At the RPBE//r²SCAN+rVV10 level, the etch step (*O)2Si(OH)2 + H2O(g) → (*O)Si(OH)3 + *OH (H2O breaking the Si-O back bond, with a neighbouring group of the surface as the proton's relay; once the site has reacted with 1 H2O) on a-SiO2 slab carrying 1.4 free OH per nm² of surface (at the Si atom initially coordinated to four O atoms at 1.61, 1.63, 1.63 and 1.64 Å, breaking the 1.63 Å bond, 1.45 nm² supercell) (remark: r2SCAN+rVV10 missed its lab check on barriers; a higher saddle may lie on the way; one patch of a glass that a learned potential made; one site of one small amorphous model; other bonds change too; the saddle covers only a later part of the step; the surface is metastable, as it has a lower form) shows an E_act (adsorbed reactants → TS) of 2.33 eV and a barrier height relative to the separated reactants of 2.20 eV.
According to DD-PBE0 on HSE06 geometries, sulfur replacing oxygen next to yttrium replacing hafnium in monoclinic HfO2 (charge 0, spin 1/2, on the O site with 3 Hf at a mean 2.08 Å, about C1 symmetry, nucleus: Hf with 6 O at 2.05 to 2.24 Å and 1 S at 2.44 Å, 2.44 Å from the atom with the most spin) (remark: this charge is never the stable one) has a N↑ − N↓ in the atom's Voronoi cell of 0.011 electrons.